Rb2ReI6(111) surface (space group #225), film thickness 19.4 Å / DFT (LDA) (remark: not the ground state) / largest local magnetic moment (spin contribution) 1.933 μB
Nb2WSi6 (space group C222), Al substituting for Si (next to 2 Nb, 9 Si and 3 W), 16.7% Al / DFT-r2SCAN / N(E) within ~0.4 eV of EF 0.305 states/eV per atom
Tl2RuCl2Br4(001) surface (space group #12), film thickness 5.8 Å / PET-OMat-S (machine-learned potential) / surface energy per unit area 0.02 J/m^2
V3Mo5 (space group P4/mmm) / DFT-r2SCAN / unit-cell edge length a 3.085 Å / lattice parameter c 12.31 Å
Mo2CSi (space group #187) / DFT-r2SCAN / unit-cell edge length a 2.978 Å / lattice parameter c 6.500 Å / mass density 7.717 g/cm3 / ⟨dNN⟩ 2.293 Å / shortest interatomic contact 2.214 Å
Hf3GaN(110) surface (space group #63), film thickness 6.4 Å / DFT-HSE06 (remark: doubtful: it includes the strain energy of another functional's geometry) / surface energy per unit area 2.30 J/m^2
tricopper nitride (space group #221), arsenic replacing copper, 1 of 24 replaced / optB86b-vdW (remark: doubtful: it includes the strain energy of another functional's geometry) / substitutional energy 2.08 eV
Cs2Ni3S4 (space group Fmmm), neutral S vacancy, 36-atom cell, from the pure elements / DFT-HSE06 / energy of formation 3.06 eV
W3MoSe7Te (space group Pm), S substituting for Se (site 5 of 7), 1 in 28 / r2SCAN+D3(BJ) / substitutional energy -0.52 eV
Sc2InS (space group R-3m), (11-20) surface, 7.1 Å film / MACE-MPA-0 (machine-learned potential) / surface energy per unit area 1.00 J/m^2
Mn2IrSi (space group #216) / DFT (LDA) / N(E) within ~0.4 eV of EF 0.685 states/eV per atom / spin polarization near EF 73.86 % / largest local magnetic moment (spin contribution) 2.833 μB
indium monobismuthide (space group #87), neutral hydrogen interstitial, 24 atoms per supercell / DFT (LDA) / N(E) within ~0.4 eV of EF 0.460 states/eV per atom